## substitutional Ti on Ni sites at the (111) twin boundary of MnP-type NiSi, solute on the Ni site 0.8 Å away from the interface plane, boundary area of 1.14 nm² per solute atom
r²SCAN results
remark: not checked against measurements
energy of the segregated solute minus that of the solute on a substitutional site in bulk NiSi: -1.10 eV

## P on the Si site at the Pnma NiSi(010)/Ta-terminated WC-type TaN(0001) coincidence interface, one solute per 1.42 nm² of interface, lattice-matched at 5:19 surface cells with a 7.4° twist, mismatch strain of 3.5% and -3% taken up by TaN
RPBE results
remark: not checked against measurements; an idealized interface, with no sites tried inside the TaN
E_seg,min (from a substitutional site in bulk NiSi, negative if bound): -0.38 eV

## Cl substituting for Ni at the coincidence interface of Pnma NiSi(010) with two sheets of graphene, one solute atom per 1.13 nm², matched at 4:21 surface cells, rotated by 12.6°, graphene strained by 2.4% and 1%
RPBE+D4 results
remark: not checked against measurements; an idealized interface, with no sites tried inside the graphene; its dispersion energy is unsure; its electronic state is unsure; the solute relaxes over 1 Å off that site
E_seg,min (from a substitutional site in bulk NiSi, negative if bound): -5.88 eV